First-principles data

* Al₃Hf [I4/mmm], stoichiometric composition, Strukturbericht D0_22: r2SCAN + transition-state theory with r2SCAN vibrations (remark: this method missed its lab check on diffusion in compounds; a lower path may exist) activation energy for net-transport (non-tracer) diffusion of Al along the c axis at 300 °C 2.36 eV, log10 of the mass-transport (non-tracer) diffusion coefficient of Al along the c axis in cm²/s at 100 °C -33.1, log10 of the mass-transport (non-tracer) diffusion coefficient of Al along the c axis in cm²/s at 300 °C -22.0, log10 of the mass-transport (non-tracer) diffusion coefficient of Al along the c axis in cm²/s at 400 °C -18.9, frequency factor D0 for net transport of aluminum along c, as distinct from tracer diffusion 0.06 cm²/s, activation volume ΔV* of the net-transport diffusion coefficient of Al along c (not the tracer coefficient) 0.39 atomic volumes